First-principles data

Compound; Symmetry; Theory; Formation enthalpy [eV/atom]
Sc2 Zn1 Zr2; I4/mmm, tetragonal; DFT-r2SCAN; -0.13
Dy2Ir3Ge5; Ibam; DFT-r2SCAN; -0.79
Ca1 Co3 Si7; R-3c, rhombohedral; DFT-r2SCAN; -0.34
Al1 N3 Sc4; P63/mmc, hexagonal; DFT-r2SCAN; -1.73
Sc1 Y1; P-3m1, trigonal; DFT-r2SCAN; 0.06
La2 Pd5 Zn12; R-3m, rhombohedral; DFT-r2SCAN; -0.47
SrAuSb; I41md; r2SCAN+rVV10; -0.93
Ag6Ga2Al; P-1; DFT-r2SCAN; 0.01